Within LDA, NiCaOS (Cmc2_1) is found to have an electronic density of states near the Fermi level (within about 0.4 eV) of 0.886 states/eV per atom. Ir3ScB2 (P6/mmm) was studied in PBEsol, where its electronic density of states near the Fermi level (within about 0.4 eV) equals 0.430 states/eV per atom. rhenium sulfide selenide (ReSeS) (P2/m) was studied in LDA, where its electronic density of states near the Fermi level (within about 0.4 eV) equals 0.363 states/eV per atom. SrRh2Sb2 (P3221) was studied in PBEsol, where its electronic density of states near the Fermi level (within about 0.4 eV) equals 0.352 states/eV per atom.